Calculated properties

formula & space group & method & result & experiment \\
\hline
Mn7Al10Pb2 & P4/nmm & r2SCAN & density 5.76 g cm⁻³; E_hull (compound itself excluded from the hull) 34 meV atom⁻¹; energy of cohesion 3.61 eV atom⁻¹ & - \\
Ba2MgH6 & No. 164 & r2SCAN & density 3.99 g cm⁻³; E_hull (compound itself excluded from the hull) -23 meV atom⁻¹; energy of cohesion 2.77 eV atom⁻¹ & - \\
Ba3CaPo2S3 & No. 193 & r2SCAN & density 5.36 g cm⁻³; E_hull (compound itself excluded from the hull) 89 meV atom⁻¹; energy of cohesion 4.34 eV atom⁻¹; density of states at the Fermi level 0.29 per eV per atom & - \\
EuPt2Si2 & No. 129 & r2SCAN & density 11.16 g cm⁻³; E_hull (compound itself excluded from the hull) -64 meV atom⁻¹; energy of cohesion 5.65 eV atom⁻¹; density of states at the Fermi level 0.66 per eV per atom & - \\
Y4ON3 & No. 221 & r2SCAN+rVV10 & density 6.01 g cm⁻³; energy of cohesion 6.70 eV atom⁻¹; density of states at the Fermi level 0.153 per eV per atom & - \\
ZnSn(BO3)2 & No. 148 & r2SCAN & density 5.20 g cm⁻³; E_hull (compound itself excluded from the hull) 12 meV atom⁻¹; energy of cohesion 5.61 eV atom⁻¹ & - \\
LaTiSbO6 & No. 149 & r2SCAN+rVV10 & density 5.53 g cm⁻³; energy of cohesion 6.12 eV atom⁻¹ & - \\
Sr3SnS & No. 167 & r2SCAN & density 3.87 g cm⁻³; energy of cohesion 3.67 eV atom⁻¹ & - \\
KErBr4 & P2/c & r2SCAN & density 3.93 g cm⁻³; E_hull (compound itself excluded from the hull) 21 meV atom⁻¹ & - \\
EuThN2 & No. 166 & r2SCAN & density 9.81 g cm⁻³; E_hull (compound itself excluded from the hull) -53 meV atom⁻¹; energy of cohesion 6.04 eV atom⁻¹; density of states at the Fermi level 0.65 per eV per atom & - \\
delafossite CuScO2 & R-3m & r2SCAN & density 4.59 g cm⁻³; E_hull (compound itself excluded from the hull) 12 meV atom⁻¹; energy of cohesion 5.99 eV atom⁻¹ & - \\
YZrSb & No. 129 & PBE & density 6.55 g cm⁻³; E_hull (compound itself excluded from the hull) -52 meV atom⁻¹; energy of cohesion 5.20 eV atom⁻¹; density of states at the Fermi level 1.00 per eV per atom & - \\
CdSb2S4 & C2/m & r2SCAN & density 4.11 g cm⁻³; E_hull (compound itself excluded from the hull) 15 meV atom⁻¹; energy of cohesion 2.99 eV atom⁻¹ & - \\
La5Ni6Si6 & No. 139 & r2SCAN+rVV10 & density 6.36 g cm⁻³; E_hull (compound itself excluded from the hull) 31 meV atom⁻¹; energy of cohesion 5.41 eV atom⁻¹; density of states at the Fermi level 0.76 per eV per atom & - \\
HfTa & No. 67 & r2SCAN+rVV10 & density 15.10 g cm⁻³; E_hull (compound itself excluded from the hull) 149 meV atom⁻¹; energy of cohesion 7.37 eV atom⁻¹; density of states at the Fermi level 1.47 per eV per atom & - \\
BaSrSnO4 & No. 107 & r2SCAN+rVV10 & density 6.24 g cm⁻³; E_hull (compound itself excluded from the hull) 15 meV atom⁻¹; energy of cohesion 5.41 eV atom⁻¹ & - \\
Be2SiO4 & I-42d & r2SCAN & density 3.22 g cm⁻³; E_hull (compound itself excluded from the hull) 75 meV atom⁻¹; energy of cohesion 6.31 eV atom⁻¹ & Be2SiO4 (phenakite, R-3): density 3 g/cm³ (natural, approximate) \\
BaNH & No. 63 & r2SCAN+rVV10 & density 4.73 g cm⁻³; E_hull (compound itself excluded from the hull) -85 meV atom⁻¹; energy of cohesion 3.91 eV atom⁻¹ & - \\
BaPt & No. 63 & PBE & density 9.17 g cm⁻³; energy of cohesion 4.46 eV atom⁻¹; density of states at the Fermi level 0.13 per eV per atom & - \\
FeCoAs & No. 189 & r2SCAN & density 8.43 g cm⁻³; E_hull (compound itself excluded from the hull) 201 meV atom⁻¹; energy of cohesion 4.12 eV atom⁻¹; density of states at the Fermi level 0.28 per eV per atom & - \\
Th3P4 & No. 220 & r2SCAN & density 8.35 g cm⁻³; E_hull (compound itself excluded from the hull) -97 meV atom⁻¹; energy of cohesion 6.11 eV atom⁻¹ & density 8.56 g/cm³ \\
NaGaF4 & No. 12 & r2SCAN & density 3.16 g cm⁻³; E_hull (compound itself excluded from the hull) 36 meV atom⁻¹; energy of cohesion 4.18 eV atom⁻¹ & - \\
AcPt2Si2 & C2/m & r2SCAN & density 11.49 g cm⁻³; E_hull (compound itself excluded from the hull) 65 meV atom⁻¹; energy of cohesion 5.89 eV atom⁻¹; density of states at the Fermi level 0.42 per eV per atom & - \\
Sr3GdRhO6 & R-3c & r2SCAN & density 6.51 g cm⁻³; E_hull (compound itself excluded from the hull) -50 meV atom⁻¹; energy of cohesion 5.68 eV atom⁻¹ & - \\